DFT results

TaN (tantalum(III) nitride) (space group P-6m2, #187), vacancy-mediated Cu diffusion, on the N sublattice, in a pair with one N vacancy by r2SCAN -> q_Bader(Cu) at the transition state -1.02 e, Cu magnetic moment at the saddle point 0.11 μB, saddle-point relaxation volume 12.3 Å³, minimum Cu-Ta distance at the transition state 2.28 Å, minimum Cu-N distance at the transition state 2.95 Å
a-InGaZnO (In:Ga:Zn = 5:1:6), Zn atom (bonded to 5 O; 3.88 Å from the defect) at interstitial H (charge -1; as H on metal; nearest metals Zn at 1.7 Å, Zn at 1.7 Å, Zn at 1.8 Å, In at 2.9 Å and Zn at 3.3 Å) by HSE06 on r2SCAN geometries (remark: such values missed their lab check; a learned potential made the glass; usually not the lowest form at this charge; includes a lasting rearrangement of the glass) -> electric quadrupole interaction constant C_Q(⁶⁷Zn) 22.4 MHz
AlN (space group F-43m), Zr on Al's site at the intrinsic stacking fault on (111), charge +1 by PBEsol on rescaled r2SCAN geometries (VASP) (remark: not checked against measurements; uncertain by about 0.02 eV from the potential step across the fault) -> dopant segregation energy at the site closest to the fault plane, taken from the side of the polar fault with the lower dopant energy, negative values meaning segregation is favored 0.198 eV, minimum segregation energy over sites near the planar fault, for the side of the polar fault on which the defect has the lower energy, negative if bound to the fault -0.047 eV
hydrogen-terminated silicon (111) with one hydrogen atom on each outermost silicon atom, surface Si atom (bonded to 2 Si, and to 2 O of the adsorbate; 0.5 Å above the adsorbate-free surface's top heavy atom) beside intact adsorbed RuO4, surface coverage 0.87 nm⁻² by HSE06 ΔSCF on r2SCAN+rVV10 geometries (remark: its lab check passed, but had no case like this; at best metastable, as a reacted form is lower; a bond of the surface opens) -> silicon 2p3/2 ionisation energy referred to the adsorbate-free surface's vacuum level after calibration against a single measured line 105.42 eV, Si 2p3/2 relative binding energy (substrate line set to zero) 1.36 eV
RuCl(CO)3* → RuCl(CO)2* + CO* on Ru(0001) by harmonic transition-state theory on r2SCAN+rVV10//rev-vdW-DF2 (remark: the same calculation in rev-vdW-DF2 missed its lab check on barriers; an earlier saddle may be higher) -> log10 k_f(200 °C) in s⁻¹ 7.2, log10 k_f(300 °C) in s⁻¹ 8.5, log10 k_f(400 °C) in s⁻¹ 9.3, common logarithm of the rate constant of the back reaction in s⁻¹ per site, at 300 °C and unit coverages 9.7
gas-phase reaction e + SnCl4(NH3) → NH3⁺ + SnCl4 + 2e by B2GP-PLYP-D3(BJ)//ωB97X-D3(BJ) (remark: not checked against measurements) -> thermodynamic threshold (T = 0 K) 10.66 eV
aqueous cleavage of the Si-O bond of SiH-O at a corner of the cage Si4O6, whose other corners bear H (a cluster model of hydrogen silsesquioxane) by H3PO4, 3 additional explicit H₂O, etchant at 1 mol L⁻¹, associative reaction path by ωB97M-V/SMD//B3LYP-D4 (remark: this method missed its lab check) -> ΔG‡(25 °C, largest rise from reactants or any earlier minimum) 44.5 kJ mol⁻¹, log10 of the Eyring rate constant per bond (s⁻¹) at 25 °C and 1 M etchant 5.0, log10 of the dilute-limit bimolecular TST rate constant per bond in M⁻¹ s⁻¹ at 25 °C 5.0
gaseous GeMe3(NCO)⁻, doublet, anion of: (isocyanato)trimethylgermane by ωB97X-D3(BJ) (remark: the ion is at best metastable) -> q_Hirshfeld(Ge) 0.40 e, Hirshfeld charge q(CH3) of each methyl ligand -0.17 e, Hirshfeld charge on the isocyanato ligand -0.90 e, Hirshfeld spin population ρ_spin(Ge) 0.05, Hirshfeld spin population on each methyl ligand 0.02, Hirshfeld spin population on the isocyanato ligand 0.91